{"formula": "W on Hf's site near the interface of monoclinic HfO2(001) on amorphous SiO2", "case": "1.1 Å into monoclinic HfO₂ from interface 2, site bonded to 7 O", "xc": "r²SCAN", "remark": "one site in one model; shallow levels aren't counted; includes a wider rearrangement of the stack", "stable charge with the Fermi level at the VBM of monoclinic HfO2 [e]": 2, "stable charge with the Fermi level at the CBM of monoclinic HfO2 [e]": -2}